TaNb2N in C2/m by DFT (r2SCAN) => E_f -0.71 eV atom⁻¹